Formula & Space group & Theory & Lowest Γ-point phonon frequency excluding acoustic modes (imaginary reported as negative) [cm-1] \\
\hline
Cd4SSe2Te & P3m1 & LDA & 20.62 \\